MgHf2O5 (#63), +1% biaxial strain in the (010) plane by DFT (PBEsol) => energy difference ΔE with respect to the unstrained lattice 1.941 meV per atom, avg. in-plane stress (+ = tension) 2.649 GPa
ScVZn2 (P4/mmm), +1.2% shear strain between [100] and [001] by MACE-MPA-0 (machine-learned potential) => energy difference ΔE with respect to the unstrained lattice 0.509 meV per atom, τ 0.834 GPa
Cd3ZnSSe3 (#8), +3% biaxial strain in the (001) plane, other dimensions held by DFT (PBEsol) (remark: doubtful) => energy difference ΔE with respect to the unstrained lattice 15.36 meV per atom
YScAlN3 (#44), -2% biaxial strain in the (010) plane by PET-OMat-S (machine-learned potential) => energy difference ΔE with respect to the unstrained lattice 12.26 meV per atom, avg. in-plane stress (+ = tension) -8.841 GPa
MgCdSn2O6 (#146), -0.75% biaxial strain in the (11-20) plane by DFT (PBE) => energy difference ΔE with respect to the unstrained lattice 1.117 meV per atom, avg. in-plane stress (+ = tension) -1.679 GPa
alpha-GeTe (R3m), -1.2% uniaxial strain along [0001] by RPBE => energy difference ΔE with respect to the unstrained lattice 0.405 meV per atom, uniaxial tensile stress (negative in compression) -0.256 GPa
LiCaAlF6 (P-31c), +0.75% biaxial strain in the (0001) plane by PET-OMat-S (machine-learned potential) => energy difference ΔE with respect to the unstrained lattice 0.437 meV per atom, avg. in-plane stress (+ = tension) 0.761 GPa
GeBiSbS4, ultrathin sheet, +4% uniaxial strain in its plane, at right angles to a shortest lattice vector by vdW-DF => energy difference ΔE with respect to the unstrained lattice 6.934 meV per atom, 2D uniaxial stress σ (positive in tension) 2.716 N/m
Y2Sc5N7 (#166), -0.75% biaxial strain in the (0001) plane by DFT (r2SCAN) => energy difference ΔE with respect to the unstrained lattice 2.196 meV per atom, avg. in-plane stress (+ = tension) -3.507 GPa
carbon (#227), +0.5% biaxial strain in the (111) plane by r²SCAN+D3(BJ) => energy difference ΔE with respect to the unstrained lattice 0.956 meV per atom, avg. in-plane stress (+ = tension) 6.368 GPa
Li2TaNbO6 (#5), +1% uniaxial strain along [001] by DFT (PBEsol) => energy difference ΔE with respect to the unstrained lattice 0.156 meV per atom, uniaxial tensile stress (negative in compression) 0.972 GPa
Sb2Se2Te (#166), +3% biaxial strain in the (0001) plane by DFT-LDA => energy difference ΔE with respect to the unstrained lattice 12.17 meV per atom, avg. in-plane stress (+ = tension) 2.319 GPa